First-principles data

DFT (r2SCAN) run on ZnNi2Hf3 [P4/mmm] finished: volume = 16.4 Å³ per atom